First-principles data

ordered Hf0.5Zr0.5O2 (Pc) / WC (remark: doubtful: it includes the strain energy of another functional's geometry) / E_f: -3.56 eV per atom
TaCu2 (Fmmm) / DFT-PBEsol (remark: doubtful: it relaxed to a cell whose proportions differ from the given one's by over 8%) / calculated band gap: 0.00 eV
Al6BAs7 (R3m) / hybrid DFT (HSE06) / volume per atom: 21.6 Å^3/atom
ordered SnCd2Se1.5Te1.5 (Cm) / DFT (LDA) / calculated smallest valence-to-conduction band gap at the same k-point: 0.755 eV